DFT results

Task: estimate the r²SCAN result for Si-doped InAlP2 (P4̅m2), 1.56% Si_P, 3.4×10²⁰ cm⁻³ (ordered alloy phase, periodic dopants in the neutral charge state, undoped r2SCAN lattice vectors, spin-orbit effects omitted) (remark: not checked against measurements).
Answer: projection of the CBM state onto Si 0.3 % and conduction band edge spin splitting (minority minus majority) 0.006 eV